## V6IrGa (Pm-3)
r²SCAN results
phonon-limited resistivity at room temperature along the most conductive direction (r2SCAN): 78.32 uOhm cm
ratio of the largest to the smallest principal resistivity calculated with r2SCAN: 1
phonon contribution to the resistivity at 77 K (Ziman formula, r2SCAN meta-GGA): 7.59 uOhm cm
r2SCAN relative temperature coefficient of the electron-phonon resistivity, d(ln ρ)/dT, at room temperature: 0.391 % per K
r2SCAN Drude scattering time τ at room temperature: 6.9 fs
r2SCAN plasma frequency: 3.00 eV